| formula | space group | method | result |
|---|---|---|---|
| CuAu6Sn | C2/m | r²SCAN | reflectance (450 nm) 54 %; reflectance (550 nm) 69 %; reflectance (633 nm) 76 %; reflectance (650 nm) 77 % |
| MgPb₂As₂ | Cmc2₁, orthorhombic | r²SCAN+rVV10 | field gradient Vzz (Mg) -0.39 ×10²¹ V/m²; field gradient's asymmetry (Mg) 0.65; quadrupole coupling size (Mg) 1.86 MHz; highest NQR line (Mg) 0.520 MHz |
| KScW₂O₈ | C2/c, monoclinic | r²SCAN | mean electron effective mass 2.60 electron masses |
| Pr₂MoTe₄O₁₄ | P1̄, triclinic | r²SCAN | electrons per atom (filled shells, Te 5p) 1.9; band centre from the valence band top (filled shells, Te 5p) -4.08 eV; electrons per atom (filled shells, O 2p) 4.9; band centre from the valence band top (filled shells, O 2p) -2.41 eV |
| CsNaHfBr₆ | P3̄1c, trigonal | r²SCAN+rVV10 | mean Bader basin volume (Cs) 39.7 Å³; mean Bader basin volume (Na) 9.3 Å³; mean Bader basin volume (Hf) 12.5 Å³; mean Bader basin volume (Br) 41.5 Å³ |
| LaCu₆ | Pnma, orthorhombic | r²SCAN | resistivity times mean free path along worst axis 21.2 ×10⁻¹⁶ Ω m² |
| C₃₄H₃₀N₂NiO₁₂ | P1̄, triclinic | r²SCAN+rVV10 | nearest neighbours (H–O) 0.98 Å; nearest neighbours (H–C) 1.08 Å; nearest neighbours (C–O) 1.24 Å; nearest neighbours (N–C) 1.34 Å; nearest neighbours (C–C) 1.35 Å; nearest neighbours (Ni–O) 2.05 Å |
| TaVGe | Pnma, orthorhombic | r²SCAN | states at Fermi level with spin-orbit coupling 0.36 per eV per atom |
| MgZr₃NiIr₂Al₂ | Amm2, orthorhombic | r²SCAN | states at Fermi level with spin-orbit coupling 0.58 per eV per atom; cohesive energy with spin-orbit coupling 5.55 eV/atom |
| KPu2Cl7 | Cmmm | r²SCAN+rVV10 | energy above hull 91 meV/atom; cohesive energy 4.15 eV/atom; density 4.02 g/cm³; formation energy with spin-orbit coupling -2.380 eV/atom |
| RbTa₃O₆(SeO₃)₂ | P3̄m1, trigonal | r²SCAN | electron density of states mass 1.9 m_e; effective density of conduction states at 300 K 6.4e+19 per cm³; distance to the next conduction band 0.15 eV; hole mass 2.9 m_e; hole density of states mass 3.8 m_e; effective density of valence states at 300 K 1.9e+20 per cm³ |
| Ti₆NiTe₂ | P6̄2m, hexagonal | r²SCAN | plasma frequency 2.47 eV; rms Fermi velocity 2.37 ×10⁵ m/s; resistivity times mean free path 20.4 ×10⁻¹⁶ Ω m²; lowest plasma frequency 0.92 eV; highest plasma frequency 4.07 eV; resistivity times mean free path along best axis 7.56 ×10⁻¹⁶ Ω m² |